Computed values

an O vacancy with added H near the interface of amorphous HfO2 on amorphous InGa3Zn2O8, 2.0 Å into the amorphous HfO2 from interface 1
functional: HISS
remark: one site in one model; one charge is only metastable; the passivant doesn't stay bonded at the defect; includes a wider rearrangement of the stack; the same calculation in HSE06 missed its lab check
thermodynamic charge-state transition energy (+3/+1) measured from the valence band top of amorphous InGa3Zn2O8: 4.66 eV

interstitial H near the interface of amorphous Al2O3 on amorphous InGa3Zn2O8, 2.4 Å into the amorphous Al2O3 from interface 2, bonded to 1 O at charge +1, bonded to 2 Al at charge -1
functional: TASK
remark: one site in one model; one charge is only metastable; the same calculation in HSE06 missed its lab check
thermodynamic charge-state transition energy (+1/0) measured from the valence band top of amorphous InGa3Zn2O8: 5.03 eV
thermodynamic charge-state transition energy (+1/-1) measured from the valence band top of amorphous InGa3Zn2O8: 3.21 eV